Relaxed structures from a DFT study of interstitial F in a stack of monoclinic HfO2(001) between TiN(111) electrodes

They can include metastable forms and reference structures, such as a clean host or a free molecule. Learned potentials proposed many of the starting structures, and made any amorphous part.

A periodic cell (FHf72N60O144Ti80, net moment 0.4 μB), relaxed in r2SCAN:
357
Lattice="15.3412 0 0 0 10.3626 0 -0.6477 1.15 25.4566" pbc="T T T"
Ti 4.857 7.969 0.011
Ti 9.409 0.091 0.134
Ti 0.286 0.222 0.075
Ti 6.447 0.181 0.072
Ti 1.744 2.724 0.106
Ti 4.877 2.706 0.052
Ti 7.953 2.785 0.086
Ti 9.413 5.334 0.108
Ti 0.245 5.408 0.097
Ti 1.742 7.943 0.113
Ti 7.903 7.955 0.064
N 1.853 1.005 1.135
N 4.856 1.011 1.147
N 11.033 1.022 1.128
N 14.078 1.056 1.13
N 3.342 3.603 1.129
N 6.4 3.635 1.133
N 12.551 3.652 1.119
N 1.835 6.186 1.11
N 4.851 6.197 1.119
N 11.025 6.203 1.101
N 14.039 6.242 1.13
N 0.231 8.811 1.141
N 12.532 8.829 1.101
N 7.937 1.038 1.221
N 0.259 3.623 1.151
N 9.496 3.601 1.167
N 7.93 6.212 1.171
N 3.328 8.779 1.153
N 6.408 8.78 1.166
N 9.478 8.752 1.177
Ti 3.338 1.85 2.327
Ti 12.559 1.882 2.286
Ti 1.823 4.489 2.325
Ti 4.863 4.467 2.293
Ti 11.034 4.486 2.312
Ti 14.055 4.484 2.305
Ti 3.328 7.032 2.304
Ti 9.472 7.09 2.341
Ti 12.544 7.057 2.267
Ti 1.818 9.662 2.331
Ti 4.868 9.653 2.331
Ti 11.02 9.666 2.337
Ti 14.055 9.666 2.297
Ti 0.276 1.887 2.381
Ti 6.425 1.895 2.378
Ti 9.458 1.916 2.368
Ti 7.922 4.487 2.364
Ti 6.409 7.042 2.353
Ti 0.254 7.08 2.358
Ti 7.946 9.646 2.384
N 9.489 0.163 3.603
N 12.537 0.179 3.557
N 1.802 2.735 3.59
N 4.862 2.746 3.576
N 7.946 2.765 3.61
N 11.021 2.766 3.579
N 14.065 2.761 3.562
N 0.264 5.335 3.576
N 3.331 5.331 3.57
N 6.395 5.334 3.576
N 9.485 5.341 3.591
N 12.538 5.36 3.554
N 1.799 7.914 3.586
N 4.861 7.918 3.569
N 7.942 7.923 3.6
N 11.016 7.94 3.578
N 14.059 7.944 3.554
N 0.262 10.512 3.578
N 3.326 10.51 3.581
N 6.397 10.522 3.588
Ti 1.787 1 4.843
Ti 4.851 1.002 4.82
Ti 7.931 1.036 4.816
Ti 14.075 1.037 4.807
Ti 11.019 1.051 4.842
Ti 0.272 3.629 4.802
Ti 3.314 3.589 4.799
Ti 6.405 3.61 4.816
Ti 12.539 3.613 4.818
Ti 1.791 6.182 4.834
Ti 4.862 6.189 4.812
Ti 7.945 6.214 4.815
Ti 11.005 6.228 4.829
Ti 14.073 6.223 4.803
Ti 0.272 8.808 4.793
Ti 3.32 8.769 4.814
Ti 6.396 8.801 4.806
Ti 12.546 8.801 4.807
Ti 9.466 3.618 4.871
Ti 9.466 8.8 4.873
N 0.268 1.85 6.017
N 3.334 1.857 6.02
N 6.403 1.866 6.008
N 9.493 1.909 6.014
N 12.502 1.938 6.04
N 1.81 4.435 6.021
N 4.846 4.491 5.988
N 7.917 4.477 6.045
N 11.014 4.5 6.029
N 14.083 4.475 5.996
N 0.268 7.029 6.014
N 3.328 7.032 6.013
N 6.38 7.042 5.991
N 9.505 7.088 6.024
N 12.531 7.105 6.017
N 1.807 9.615 6.024
N 4.844 9.674 5.99
N 7.92 9.652 6.046
N 11.011 9.667 6.041
N 14.09 9.651 5.99
Ti 1.79 2.705 7.139
Ti 14.091 2.715 7.09
Ti 4.903 2.778 7.065
Ti 6.4 5.296 7.126
Ti 9.459 5.402 7.125
Ti 12.625 5.359 7.078
Ti 7.849 7.845 7.104
Ti 1.789 7.881 7.138
Ti 14.109 7.899 7.098
Ti 4.861 7.953 7.056
Ti 6.396 10.481 7.116
Ti 12.625 10.548 7.066
Ti 9.466 10.617 7.1
Ti 7.919 2.722 7.19
Ti 0.261 5.247 7.15
Ti 3.345 5.296 7.173
Ti 11.109 7.97 7.215
Ti 0.255 10.429 7.153
Ti 3.346 10.483 7.177
Ti 11.015 2.851 7.273
O 13.964 1.059 8.427
O 3.36 3.433 8.386
O 6.274 3.547 8.449
O 13.963 6.237 8.432
O 3.362 8.614 8.39
O 6.315 8.731 8.447
O 7.909 0.905 8.536
O 0.431 3.535 8.546
O 0.425 8.717 8.548
O 7.929 6.121 8.566
F 8.896 8.932 8.601
O 11.205 8.056 9.243
O 11.2 2.867 9.302
Hf 4.201 1.769 9.631
Hf 4.218 6.94 9.639
Hf 9.512 1.867 9.678
Hf 9.57 6.992 9.701
Hf 2.162 4.521 9.801
Hf 2.155 9.694 9.801
Hf 15.023 2.064 9.855
Hf 12.257 4.448 9.885
Hf 7.288 4.52 9.942
Hf 15.017 7.244 9.865
Hf 12.244 9.649 9.869
Hf 7.221 9.723 9.999
O 5.584 0.505 10.345
O 5.598 5.676 10.32
O 10.603 10.686 10.381
O 0.567 5.569 10.463
O 10.703 5.587 10.469
O 0.556 10.746 10.459
O 13.783 3.384 10.832
O 13.769 8.569 10.83
O 8.74 3.327 10.947
O 3.533 3.31 10.972
O 3.529 8.492 10.978
O 8.687 8.469 10.995
O 3.142 0.71 11.187
O 8.274 0.756 11.237
O 13.476 0.81 11.195
O 3.157 5.889 11.192
O 8.313 5.92 11.247
O 13.502 5.997 11.208
O 0.984 3.195 11.396
O 0.979 8.375 11.4
O 6.307 3.543 11.588
O 6.277 8.731 11.616
O 11.457 8.794 11.838
O 11.479 3.634 11.855
Hf 4.724 4.772 12.133
Hf 14.919 4.764 12.139
Hf 14.908 9.946 12.132
Hf 9.844 4.789 12.242
Hf 4.691 9.958 12.156
Hf 9.83 9.96 12.214
Hf 2.42 2.205 12.546
Hf 7.556 2.226 12.576
Hf 12.676 2.202 12.565
Hf 2.421 7.379 12.551
Hf 7.571 7.401 12.581
Hf 12.674 7.383 12.567
O 5.944 1 12.948
O 11.028 1.057 12.945
O 5.954 6.174 12.947
O 0.872 0.889 12.997
O 0.879 6.065 13.006
O 11.044 6.23 12.991
O 4.017 3.309 13.522
O 14.258 3.263 13.497
O 14.257 8.445 13.498
O 4.011 8.49 13.532
O 9.134 3.296 13.577
O 9.142 8.477 13.594
O 3.57 0.67 13.786
O 8.676 0.659 13.819
O 8.683 5.846 13.835
O 13.814 5.795 13.819
O 3.579 5.854 13.789
O 13.809 10.977 13.812
O 1.603 3.025 14.28
O 6.741 3 14.348
O 1.601 8.203 14.283
O 6.744 8.177 14.353
O 11.952 2.865 14.491
O 11.956 8.05 14.495
Hf 0.003 1.74 14.763
Hf 5.121 1.767 14.768
Hf 10.245 1.754 14.802
Hf 0 6.923 14.771
Hf 5.126 6.947 14.77
Hf 10.251 6.941 14.822
Hf 13.132 4.343 15.219
Hf 2.89 4.37 15.177
Hf 8.012 4.364 15.216
Hf 2.885 9.547 15.185
Hf 8.014 9.544 15.216
Hf 13.135 9.526 15.221
O 11.437 5.452 15.542
O 11.433 10.629 15.522
O 1.271 5.578 15.586
O 6.369 5.56 15.576
O 1.264 10.746 15.581
O 6.367 10.735 15.568
O 14.704 3.242 16.147
O 4.451 3.255 16.137
O 4.451 8.432 16.143
O 9.582 3.25 16.181
O 9.586 8.432 16.201
O 14.707 8.423 16.161
O 4.004 5.896 16.424
O 9.111 5.902 16.441
O 14.234 5.907 16.437
O 4 11.078 16.407
O 9.11 11.081 16.416
O 14.236 11.084 16.43
O 2.101 3.616 16.989
O 7.198 3.594 17
O 2.104 8.794 17.006
O 7.209 8.776 17.019
O 12.406 3.704 17.133
O 12.405 8.886 17.132
Hf 0.461 4.81 17.408
Hf 5.563 4.792 17.402
Hf 10.686 4.796 17.42
Hf 0.455 9.983 17.414
Hf 5.558 9.967 17.394
Hf 10.677 9.966 17.406
Hf 3.325 2.204 17.807
Hf 8.453 2.202 17.82
Hf 13.593 2.203 17.837
Hf 3.326 7.38 17.825
Hf 8.461 7.385 17.847
Hf 13.585 7.388 17.857
O 11.862 1.116 18.101
O 11.855 6.317 18.119
O 1.673 1.044 18.17
O 6.82 0.979 18.218
O 1.683 6.212 18.197
O 6.821 6.169 18.23
O -0.194 3.329 18.775
O 4.889 3.314 18.762
O 10.01 3.302 18.782
O -0.194 8.509 18.808
O 4.892 8.492 18.768
O 10.015 8.498 18.814
O 9.551 5.838 19.043
O 4.443 11.036 19.023
O 9.529 11.007 19.006
O 4.449 5.857 19.062
O 14.678 5.854 19.058
O 14.673 11.021 19.059
O 2.542 2.942 19.637
O 7.626 2.973 19.605
O 2.541 8.112 19.661
O 7.642 8.141 19.656
O 12.877 2.81 19.761
O 12.858 8.017 19.789
Hf 11.149 1.717 19.992
Hf 6.014 1.756 20.017
Hf 6.03 6.927 20.044
Hf 11.134 6.923 20.034
Hf 0.885 1.778 20.054
Hf 0.877 6.962 20.075
Hf 8.903 4.347 20.44
Hf 3.727 4.377 20.428
Hf 14.022 4.37 20.446
Hf 3.733 9.563 20.412
Hf 8.878 9.581 20.45
Hf 14.027 9.555 20.484
O 12.312 5.448 20.67
O 12.313 10.601 20.704
O 2.104 5.556 20.814
O 2.108 10.727 20.778
O 7.29 5.583 20.95
O 7.248 10.761 20.963
O 10.551 3.289 21.32
O 0.21 3.226 21.417
O 5.297 3.228 21.371
O 5.319 8.419 21.371
O 10.457 8.456 21.412
O 0.196 8.396 21.484
O 4.872 11.056 21.632
O 9.948 11.065 21.55
O 4.914 5.835 21.709
O -0.267 5.858 21.708
O 9.951 5.876 21.658
O -0.264 11.044 21.69
O 8.1 3.462 22.166
O 2.937 3.662 22.236
O 7.998 8.709 22.294
O 2.994 8.878 22.267
O 13.272 3.841 22.373
O 13.281 9.068 22.509
Hf 6.435 4.596 22.62
Hf 1.275 4.752 22.719
Hf 11.529 4.775 22.68
Hf 1.321 9.948 22.74
Hf 6.319 9.86 22.656
Hf 11.455 9.93 22.698
Hf 14.049 2.041 22.858
Hf 4.037 2.145 22.939
Hf 9.679 2.299 22.942
Hf 4.107 7.322 22.927
Hf 14.084 7.259 22.913
Hf 9.398 7.449 22.94
O 12.115 1.474 23.098
O 12.176 6.619 23.164
O 2.266 1.26 23.323
O 2.478 6.277 23.317
O 5.675 3.121 24.066
O 7.365 5.638 24.146
O 5.721 8.31 24.086
O -0.116 3.074 24.187
O 4.529 10.803 24.233
O 7.256 10.792 24.231
O 10.125 10.937 24.234
O 8.723 2.968 24.541
Ti 11.933 1.31 25.246
Ti 2.683 1.203 25.349
Ti 2.654 6.42 25.332
Ti 11.923 6.504 25.266
Ti 10.389 3.903 25.417
Ti 13.462 3.928 25.449
Ti 5.78 6.528 25.447
Ti 10.345 9.111 25.409
Ti 13.435 9.138 25.4

A periodic cell (FHf72N60O144Ti80, net moment 0.3 μB), relaxed in r2SCAN:
357
Lattice="15.3412 0 0 0 10.3626 0 -0.6477 1.15 25.4566" pbc="T T T"
Ti 4.874 7.952 0.016
Ti 9.42 0.074 0.136
Ti 0.299 0.208 0.069
Ti 6.455 0.165 0.073
Ti 1.758 2.71 0.102
Ti 4.894 2.694 0.057
Ti 7.961 2.776 0.088
Ti 9.423 5.321 0.109
Ti 0.257 5.392 0.091
Ti 1.755 7.927 0.106
Ti 7.912 7.938 0.062
N 1.866 0.989 1.132
N 4.869 0.996 1.15
N 11.043 1.006 1.127
N 14.09 1.04 1.125
N 0.275 3.608 1.147
N 3.355 3.587 1.128
N 6.412 3.62 1.138
N 12.561 3.636 1.115
N 1.848 6.171 1.104
N 4.866 6.183 1.119
N 11.034 6.187 1.097
N 14.051 6.228 1.126
N 0.246 8.796 1.136
N 3.34 8.762 1.148
N 12.542 8.814 1.096
N 7.946 1.021 1.222
N 9.504 3.584 1.168
N 7.94 6.196 1.173
N 9.484 8.734 1.179
N 6.422 8.765 1.168
Ti 3.35 1.834 2.324
Ti 12.569 1.864 2.28
Ti 1.838 4.476 2.327
Ti 4.88 4.455 2.297
Ti 11.044 4.467 2.303
Ti 14.065 4.468 2.297
Ti 3.343 7.018 2.299
Ti 12.552 7.039 2.262
Ti 9.485 7.07 2.343
Ti 1.834 9.645 2.329
Ti 4.881 9.636 2.332
Ti 11.034 9.65 2.333
Ti 14.068 9.647 2.289
Ti 0.286 1.871 2.376
Ti 6.435 1.883 2.383
Ti 9.469 1.895 2.371
Ti 7.932 4.468 2.366
Ti 6.424 7.03 2.358
Ti 0.267 7.064 2.352
Ti 7.95 9.629 2.392
N 12.55 5.34 3.546
N 14.072 7.924 3.546
N 1.815 2.719 3.585
N 4.874 2.728 3.578
N 7.956 2.746 3.612
N 11.03 2.742 3.576
N 14.077 2.745 3.552
N 0.278 5.319 3.569
N 3.344 5.317 3.568
N 6.408 5.32 3.584
N 9.491 5.318 3.594
N 1.816 7.895 3.58
N 4.88 7.903 3.574
N 7.95 7.902 3.603
N 11.026 7.92 3.576
N 0.281 10.493 3.567
N 3.343 10.494 3.578
N 6.412 10.505 3.597
N 9.498 10.505 3.605
N 12.551 10.518 3.553
Ti 1.805 0.985 4.835
Ti 4.86 0.981 4.812
Ti 7.959 1.029 4.837
Ti 11.026 1.016 4.849
Ti 14.095 1.014 4.79
Ti 0.284 3.614 4.793
Ti 3.333 3.572 4.802
Ti 6.417 3.591 4.828
Ti 12.558 3.592 4.798
Ti 1.802 6.165 4.828
Ti 4.854 6.16 4.801
Ti 7.95 6.206 4.826
Ti 11.015 6.194 4.832
Ti 14.092 6.201 4.791
Ti 3.332 8.749 4.813
Ti 0.285 8.792 4.794
Ti 6.425 8.78 4.835
Ti 9.466 8.771 4.845
Ti 12.559 8.765 4.796
Ti 9.478 3.586 4.856
N 0.286 1.837 6.003
N 3.348 1.843 6.019
N 6.411 1.85 6.016
N 9.524 1.874 6.029
N 12.5 1.916 6.036
N 1.819 4.423 6.014
N 4.855 4.478 5.988
N 11.025 4.48 6.016
N 14.093 4.46 5.985
N 0.279 7.014 6.015
N 3.345 7.021 6.014
N 6.399 7.027 6.009
N 9.493 7.045 6.002
N 12.525 7.083 6.01
N 1.823 9.599 6.016
N 7.923 9.62 6.047
N 11.031 9.635 6.046
N 14.137 9.612 5.957
N 4.852 9.658 5.993
N 7.934 4.449 6.054
Ti 12.731 10.505 7.027
Ti 1.802 2.696 7.132
Ti 14.098 2.698 7.065
Ti 4.911 2.766 7.066
Ti 0.272 5.232 7.139
Ti 6.407 5.282 7.121
Ti 9.466 5.358 7.135
Ti 12.627 5.35 7.063
Ti 1.804 7.87 7.134
Ti 4.905 7.941 7.062
Ti 14.089 7.873 7.09
Ti 0.284 10.421 7.142
Ti 6.4 10.465 7.118
Ti 9.4 10.503 7.102
Ti 7.955 2.678 7.224
Ti 11.012 2.873 7.24
Ti 3.354 5.291 7.17
Ti 7.934 7.838 7.201
Ti 11.001 7.938 7.208
Ti 3.35 10.475 7.175
F 11.208 0.546 8.327
O 14.01 1.065 8.394
O 3.355 3.435 8.384
O 13.966 6.229 8.425
O 3.357 8.614 8.386
O 0.437 3.525 8.541
O 6.249 3.54 8.456
O 0.441 8.704 8.549
O 6.261 8.714 8.455
O 7.946 0.873 8.575
O 7.911 6.067 8.553
O 11.114 8.188 9.222
O 11.153 2.898 9.287
Hf 4.213 1.776 9.636
Hf 4.21 6.962 9.636
Hf 9.453 1.951 9.735
Hf 9.496 7.089 9.677
Hf 2.152 4.535 9.791
Hf 2.142 9.71 9.794
Hf 15.001 2.093 9.858
Hf 7.261 4.535 9.938
Hf 12.213 4.485 9.871
Hf 14.984 7.264 9.862
Hf 7.263 9.701 9.947
Hf 12.191 9.685 9.983
O 5.572 0.492 10.321
O 5.576 5.686 10.322
O 0.55 5.59 10.447
O 10.645 5.608 10.426
O 0.542 10.769 10.452
O 10.575 10.788 10.524
O 13.751 3.407 10.825
O 13.744 8.586 10.857
O 3.52 3.326 10.972
O 8.721 3.369 10.977
O 3.513 8.507 10.973
O 8.718 8.54 10.96
O 3.135 0.726 11.18
O 13.456 0.831 11.197
O 3.138 5.907 11.185
O 8.274 5.968 11.244
O 13.477 6.021 11.201
O 8.229 0.794 11.267
O 0.965 3.212 11.387
O 0.961 8.399 11.399
O 6.287 3.56 11.6
O 6.283 8.734 11.606
O 11.453 8.841 11.841
O 11.446 3.658 11.852
Hf 4.704 4.791 12.133
Hf 14.902 4.785 12.126
Hf 4.701 9.97 12.132
Hf 14.907 9.968 12.136
Hf 9.823 4.838 12.233
Hf 9.789 10.02 12.258
Hf 2.414 2.22 12.541
Hf 2.409 7.399 12.545
Hf 12.649 2.235 12.573
Hf 7.528 2.253 12.599
Hf 7.543 7.423 12.583
Hf 12.67 7.408 12.576
O 0.862 0.91 12.993
O 5.925 1.016 12.956
O 11.03 1.071 13.005
O 0.859 6.086 12.997
O 5.939 6.19 12.954
O 11.029 6.27 12.978
O 4.004 3.326 13.524
O 14.24 3.29 13.49
O 4.002 8.507 13.525
O 14.248 8.471 13.506
O 9.117 3.328 13.585
O 9.115 8.496 13.595
O 13.8 0.639 13.813
O 3.551 0.688 13.781
O 8.659 0.689 13.846
O 13.795 5.825 13.815
O 3.56 5.871 13.785
O 8.673 5.87 13.838
O 1.588 3.046 14.271
O 1.589 8.221 14.278
O 6.72 3.017 14.369
O 6.724 8.195 14.362
O 11.938 2.901 14.496
O 11.936 8.084 14.491
Hf -0.008 1.761 14.762
Hf 5.099 1.78 14.772
Hf 10.235 1.782 14.826
Hf -0.01 6.944 14.769
Hf 5.107 6.964 14.772
Hf 10.235 6.965 14.824
Hf 2.875 4.386 15.175
Hf 8 4.386 15.22
Hf 13.121 4.372 15.222
Hf 2.874 9.565 15.177
Hf 7.994 9.56 15.228
Hf 13.122 9.553 15.227
O 11.424 5.48 15.542
O 11.426 10.659 15.545
O 1.257 5.595 15.582
O 6.355 5.579 15.58
O 1.249 10.763 15.576
O 6.35 10.751 15.576
O 4.435 3.271 16.141
O 14.69 3.261 16.143
O 4.437 8.45 16.143
O 9.569 3.276 16.194
O 14.693 8.441 16.161
O 9.573 8.451 16.204
O 3.989 5.912 16.422
O 9.098 5.922 16.444
O 14.222 5.926 16.436
O 3.983 11.094 16.405
O 9.097 11.1 16.429
O 14.225 11.103 16.431
O 2.083 3.628 16.984
O 7.187 3.613 17.009
O 2.089 8.807 17
O 7.196 8.792 17.027
O 12.394 3.724 17.135
O 12.392 8.901 17.135
Hf 0.448 4.824 17.406
Hf 5.55 4.807 17.404
Hf 10.672 4.813 17.424
Hf 0.444 9.997 17.412
Hf 5.542 9.983 17.398
Hf 10.663 9.982 17.416
Hf 3.312 2.221 17.807
Hf 8.438 2.22 17.829
Hf 13.579 2.219 17.838
Hf 3.313 7.396 17.823
Hf 8.448 7.399 17.854
Hf 13.572 7.404 17.858
O 11.85 1.131 18.107
O 11.843 6.332 18.121
O 6.808 0.992 18.224
O 1.662 1.056 18.169
O 1.673 6.223 18.195
O 6.81 6.182 18.235
O -0.207 3.341 18.772
O 4.878 3.326 18.764
O 10 3.316 18.788
O -0.206 8.521 18.807
O 4.879 8.504 18.77
O 10.002 8.51 18.82
O 9.539 5.85 19.047
O 4.429 11.048 19.021
O 9.517 11.019 19.015
O 4.437 5.869 19.062
O 14.667 5.865 19.057
O 14.663 11.032 19.058
O 2.529 2.957 19.633
O 7.614 2.983 19.614
O 2.526 8.126 19.656
O 7.628 8.152 19.662
O 12.868 2.818 19.764
O 12.848 8.025 19.792
Hf 11.14 1.725 19.997
Hf 6.002 1.765 20.021
Hf 6.019 6.936 20.049
Hf 11.125 6.932 20.038
Hf 0.876 1.787 20.052
Hf 0.868 6.97 20.073
Hf 3.719 4.387 20.43
Hf 8.896 4.356 20.446
Hf 14.013 4.379 20.445
Hf 3.723 9.572 20.412
Hf 8.862 9.591 20.459
Hf 14.02 9.562 20.483
O 12.3 5.452 20.669
O 12.304 10.605 20.703
O 2.097 5.567 20.816
O 2.1 10.738 20.778
O 7.282 5.592 20.956
O 7.235 10.774 20.974
O 10.544 3.293 21.325
O 0.201 3.232 21.414
O 5.289 3.237 21.374
O 5.309 8.429 21.374
O 10.442 8.458 21.416
O 0.19 8.402 21.481
O 4.857 11.067 21.627
O 9.942 11.067 21.555
O 4.907 5.842 21.709
O -0.274 5.862 21.704
O 9.944 5.881 21.664
O -0.27 11.048 21.689
O 8.097 3.469 22.174
O 2.924 3.66 22.232
O 7.982 8.719 22.301
O 2.981 8.877 22.262
O 13.266 3.845 22.373
O 13.276 9.069 22.505
Hf 6.428 4.601 22.625
Hf 1.266 4.758 22.718
Hf 11.522 4.778 22.681
Hf 6.299 9.873 22.668
Hf 11.449 9.927 22.698
Hf 1.313 9.952 22.738
Hf 14.044 2.045 22.856
Hf 4.033 2.153 22.941
Hf 9.674 2.298 22.942
Hf 4.1 7.329 22.928
Hf 14.085 7.262 22.912
Hf 9.375 7.452 22.94
O 12.115 1.469 23.099
O 12.184 6.612 23.167
O 2.273 1.253 23.331
O 2.479 6.273 23.32
O 5.68 3.114 24.066
O 7.373 5.633 24.147
O 5.727 8.298 24.088
O -0.108 3.065 24.184
O 4.555 10.787 24.215
O 7.268 10.784 24.237
O 10.13 10.927 24.234
O 8.726 2.953 24.547
Ti 11.941 1.296 25.245
Ti 2.667 6.404 25.332
Ti 11.935 6.489 25.265
Ti 2.696 1.192 25.352
Ti 10.395 3.887 25.42
Ti 13.473 3.915 25.445
Ti 5.79 6.514 25.448
Ti 10.351 9.097 25.407
Ti 13.446 9.124 25.397
